DFT results

Within vdW-DF, Li2H2SbCl in #6 is found to have a directionally averaged hole effective mass (harmonic mean) of 0.476 mₑ.

Within GFN1-xTB (tight binding), Bi6Te5Se in P3m1 (-2% uniaxial strain along [1-100]) is found to have an average volume per atom of 30 Å³/atom.